Task: estimate the DFT-PBEsol result for the (100) surface of LaMnRuP2 [I-4m2] (6.0 Å film) (remark: doubtful).
Answer: work function φ 3.82 eV

Q: What does rVV10 give for a two-dimensional structure of MnTa2S6 [C2/m, No. 12] (2-layer stack)?
A: The work function φ is 5.57 eV.

Task: estimate the HISS result for the (1 1 0) face of Ti3TaNb [C2/m, No. 12] (film thickness 9.6 Å).
Answer: work function φ 3.61 eV

Q: What does DFT-HSE06 give for the (1 1 0) face of Pd4Ni5 [I4/mmm, No. 139] (film thickness 11.0 Å) (remark: doubtful: the run may have ended in a false, metastable or unconverged electronic or spin state)?
A: The work function φ is 4.57 eV.